Computed values

Compound & Case & Theory & Remark & Result \\
\hline
Al on Hf's site in a stack of amorphous HfO2 between TiN(001) electrodes & 3.2 Å from the electrode's outer plane at interface 1, in the amorphous HfO2, at a site bonded to 1 N + 5 O, 8.6×10¹³ per cm² & GGA-PBEsol & one site in one model; the defect moves or rebonds away from this site; includes a wider rearrangement of the stack; not checked against measurements & defect formation energy with E$_{F}$ at the electrode's Fermi level, referenced to bulk fcc Al and hcp Hf 1.36 eV \\
La on Hf's site in a stack of monoclinic HfO$_{2}$(010) between Mo(110) electrodes & distance to the outermost electrode plane 8.0 Å, interface 1, in HfO$_{2}$ (monoclinic), coordination 7 O, sheet density 9.4×10¹³ cm⁻² & HSE & one site in one model; a hybrid's energy for a metal is a doubtful reference; not checked against measurements & defect formation energy with E$_{F}$ fixed at the electrode's Fermi level and bulk dhcp La and hcp Hf as reservoirs 0.90 eV \\